DFT results

- VPd7 in I4/mmm, #139, -1% [110] uniaxial strain: GFN1-xTB (tight binding) total energy per atom referenced to zero strain 0.365 meV atom⁻¹, tension-positive uniaxial stress -1.037 GPa
- SrPdAlSi2 in I-4m2: DFT (r2SCAN) heat of formation -0.63 eV per atom
- K4TlF5 in I4, #79: PET-MAD-S 1.6 (machine-learned potential) heat of formation -2.75 eV per atom
- Zr3C2 in R3m: DFT-PBEsol heat of formation -0.78 eV per atom
- Nb3CrC4 in Pm-3m, #221: DFT (r2SCAN) unit-cell parameter a 4.430 Å, volumetric mass density 7.237 g/cm³, mean NN distance 2.215 Å, shortest Nb–X distance (X in the first shell) 2.215 Å, d_max from Nb to its first coordination shell 2.215 Å
- La2PtNiZn4 in Amm2: HSE12 calculated bandgap energy 0.00 eV
- La5YIn2N2 in I4/mmm, #139: WC density of electronic states g(E) within roughly 0.2 eV on either side of the Fermi level 0.535 states/eV per atom
- Ca2ThS4 in Cmmm, #65: HSE06+BSE BSE refractive index at 589 nm 2.436
- FrCs2K3Br6 in C2/m, #12: r2SCAN+rVV10 heat of formation -2.13 eV per atom
- Ag2Zn2TeO6 in C2/m, #12, P = 4 GPa: TPSSh calculated E_g (direct) 1.668 eV
- Pb5Se4Te in R-3m, #166, +2% (0001) biaxial strain: SevenNet-0 (machine-learned potential) lowest q = 0 optical phonon frequency ν_opt (minus sign if imaginary) 21.72 cm⁻¹
- Mg2Sb3As in C2, #5: optB86b-vdW average electron effective mass 0.23 m_0
- LiZrRhPb in F-43m: DFT (r2SCAN) total (electronic + ionic) dielectric constant 30.3
- CrIr3 in Pm-3m, #221: optB88-vdW (remark: without LO-TO splitting) highest Γ-point phonon frequency 175 cm⁻¹
- BaSr2Mg in Fm-3m, #225: DFT-PBEsol lowest q = 0 optical phonon frequency ν_opt (minus sign if imaginary) 80.32 cm⁻¹, electron mean free path at 300 K 6.266 nm
- Li2Ba2ZrSe5 in C2/m, #12: PET-OMat-S (machine-learned potential) bulk modulus B 33 GPa
- YAlCO in R-3m: DFT-PBEsol (remark: doubtful) ε_∞ (isotropic average) 8.680, direction-averaged n(0) 2.946
- Sr2AuSb in Fm-3m: hybrid DFT (HSE06) calculated E_g (direct) 0.967 eV
- Li2SnGeSe3S in Cm, #8: PBE0 calculated E_g (direct) 3.046 eV
- K5AuI4 in I4/mmm, #139: HISS calculated E_g (direct) 3.670 eV
- CdAg2TiS4 in I-4, #82: DFT (r2SCAN) (remark: without LO-TO splitting) highest Γ-point phonon frequency 401 cm⁻¹
- AgIn2PSe2 in I-4m2, #119, -0.5% (001) biaxial strain: optPBE-vdW lowest q = 0 optical phonon frequency ν_opt (minus sign if imaginary) 25.63 cm⁻¹
- Rb2AuCl in Cmcm: CAM-B3LYP calculated bandgap energy 3.49 eV
- Sr2NBr in R3m, #160: RS-DDH calculated bandgap energy 3.13 eV